compound  space group  case  theory  result
Tm2CrSbO7  Imma  temperature: 300  r2SCAN+U  share of the heat-carrying phonons' scattering that is by four-phonon collisions at 300 K by the Boltzmann equation in r2SCAN+U 17.9 %; free path beyond which half of the heat is carried at 300 K by the Boltzmann equation in r2SCAN+U 12.1 nm
Si3B11  Cm  -  r²SCAN  volume 9.8 Å³ per atom